Computed values

The recoil ejection of Cl from the surface of initially bare α-Al2O3(0001), then modified (added HCl: 0.7 per nm²) (kick along the outward normal to the Cl atom, which has 1 Cl-Al bond to the surface and is outermost, 1.37 nm² cell at 0 K, one trajectory after a recoil of 6.718 eV) was studied in r2SCAN molecular dynamics, where its kinetic energy of the Cl along the normal (at 8.79 fs) equals 5.75 eV, its kinetic energy of the Cl along the normal (at 19.29 fs) equals 4.35 eV, its kinetic energy of the Cl along the normal (at 29.79 fs) equals 3.37 eV, its kinetic energy of the Cl along the normal (at 41.79 fs) equals 2.64 eV and its kinetic energy of the Cl along the normal (at 55.29 fs) equals 2.14 eV.